First-principles data

When intermetallic YCoAl2 in Cmcm is calculated with GGA-PBE, the mean atomic volume is 17.8 Å³ per atom. When Gd2UO6 in Immm is calculated with r²SCAN, the largest local moment is 6.87 Bohr magnetons, the saturation magnetisation μ_0M_s is 0.00 T and the ferromagnetic stabilization energy relative to the lowest competing magnetic order is -2 meV per magnetic atom. When the (103) surface of praseodymium rhodium silicide PrRh2Si2 in I4/mmm is calculated with r²SCAN, the surface energy γ is 1.54 J m⁻². When TlBrO3 in R3m is calculated with HSE, the theoretical energy gap is 4.79 eV. When intermetallic Ir2TaAl in I4/mmm is calculated with GGA-PBEsol, the net spin moment is 0.00 Bohr magnetons per atom. We ran HSE on Pb4Sn(CO3)5 in P1 and found that its theoretical energy gap is 4.28 eV. We ran r2SCAN+rVV10 on Si5B2O13 in P1 and found that its net spin moment is 0.00 Bohr magnetons per atom. We ran vdW-DF3-opt2 on ZrH2O in P63/mmc and found that its net spin moment is 0.00 Bohr magnetons per atom. We ran PBEsol with the coupling to phonons on PaGa3 in Pm-3m and found that its Sommerfeld coefficient is 15.47 mJ/(mol K²). When Ba3TiSiSe7 in P63 (temperature: 300) is calculated with Boltzmann equation in PET-MAD, on a structure that the potential relaxed and DFT didn't, the mean lattice thermal conductivity κL at 300 K (BTE, machine learning potential) is 0.57 W/mK, the highest principal lattice thermal conductivity at 300 K from the Peierls–Boltzmann equation with a machine-learned force field is 0.88 W/mK, the lattice thermal conductivity along the least conductive direction at 300 K (BTE, machine-learned potential) is 0.41 W/mK, the lattice thermal conductivity anisotropy ratio κ_max/κ_min at 300 K (BTE, machine-learned potential) is 2.11, the average lattice thermal conductivity without isotope scattering at 300 K from the Boltzmann transport equation with a machine-learned interatomic potential is 0.59 W/mK and the average phonon broadening relative to mode frequency at 300 K from the BTE with a machine-learning force field is 5.0 %. We ran HSE on SrGa2Sn4 in Cm and found that its net spin moment is 0.00 Bohr magnetons per atom. We ran G0W0@r2SCAN on the potassium tantalum molybdenum oxide KTaMoO6 in Cmm2 (gap: G0W0, wavelength: 285, thickness: 500) and found that its theoretical Eg (G0W0, target gap for shifting the spectrum) is 3.07 eV and its theoretical Eg^QP (G₀W₀) is 3.07 eV. When the calcium palladium platinum phosphide Ca3Pd2PtP3 in P-62m is calculated with r²SCAN, the transparency bandwidth above the lowest plasmon energy is 0.00 eV, the hyperbolic bandwidth is 0.36 eV, the chroma C* is 7, the CIE 1976 lightness (L*) is 74, the color coordinate a* is 1 and the b* is 7. When CsSbO2 in C2/c is calculated with HSE06+D3, the theoretical energy gap is 3.48 eV. When intermetallic Ca4PdCd3 in Im-3m (wavelength: 532, thickness: 10) is calculated with PBEsol, from the optical spectrum, the plasma frequency ωp of the free electrons is 5.62 eV. We ran r2SCAN+rVV10 on CsCaHF2 in P4/mmm and found that its mean atomic volume is 18.3 Å³ per atom. We ran r2SCAN+rVV10 on SnO in Pca21 and found that its lowest zone-centre optical mode frequency is 81 cm^-1 and its highest phonon frequency at Γ with the non-analytical term correction is 607 cm^-1. We ran r²SCAN on the rubidium platinum carbide Rb2PtC2 in P-3m1 and found that its theoretical minimum direct energy gap is 1.26 eV. We ran r²SCAN on the magnesium palladium oxide Mg2PdO4 in Imma and found that its mean atomic volume is 10.9 Å³ per atom. When the copper tungsten telluride Cu2WTe4 in I-42m is calculated with r2SCAN+rVV10 with independent particles and HSE06's gap, the IPA optical dielectric constant is 11.50, the spread in the absorption edge across light polarizations is 0.41 eV and the optical absorption coefficient α at 589 nm is 29.73 per μm. When LiAs2O3I in P321 is calculated with r2SCAN+rVV10, the mean atomic volume is 18.6 Å³ per atom. We ran r2SCAN, from the optical spectrum on Sc3RuC4 in Immm (wavelength: 633, thickness: 10) and found that its plasma frequency ωp of the free electrons is 3.05 eV. We ran r2SCAN+rVV10 on intermetallic AcPbBi2 in P4/mmm and found that its net spin moment is 0.00 Bohr magnetons per atom. We ran r2SCAN+rVV10 on BaGe2I4 in P-3m1 and found that its net spin moment is 0.00 Bohr magnetons per atom.